* Si(100)-(2×1), with one H on each dimer atom, etch step (*Si)2(*SiH)Si(CH3) + HCl(g) → (*Si)2SiCl(CH3) + *SiH2 (HCl breaking the Si-Si dimer bond), 1.18 nm² cell: r2SCAN+rVV10 (remark: not checked against measurements) adsorption energy before reaction (negative if bound) -0.16 eV, reaction energy (from the separated reactants to the product) -0.69 eV
* silanol-terminated SiO2(101) in the α-cristobalite structure, αOH = 4.9 OH/nm² (single silanols only), reaction O-HfCl3* + H2O → O-HfCl2(OH)* + HCl (co-reactant's ligand exchange; following O-H* + HfCl4 → O-HfCl3* + HCl; the grafted Hf is bonded to one O and one OH of the surface), surface supercell of 1.63 nm²: RPBE//r2SCAN+rVV10 (remark: not checked against measurements) adsorption energy before reaction (negative if bound) -0.51 eV, reaction energy (from the separated reactants to the separated products) 0.18 eV, reaction energy (from the separated reactants to the separated products, at the best site found) 0.14 eV, reaction energy (from the separated reactants to the adsorbed products, before desorption) 0.37 eV, desorption energy of the gaseous product -0.19 eV